DFT results

potassium mercury fluoride (KHgF<sub>6</sub>) [P-1, #2] | DFT-r2SCAN | net magnetic moment μ 0.00 μB per atom
barium strontium iron oxide (BaSr<sub>2</sub>FeO<sub>5</sub>) [Immm, #71] | r2SCAN+U | net magnetic moment μ 0.44 μB per atom